Calculated properties

DFT (r2SCAN) run on Nb₃Ta₂HfC₆ (P3m1), P_C center (site 5 of 6), on 1 of 24 sublattice sites finished: N(E) within ~0.4 eV of EF = 0.286 states/eV per atom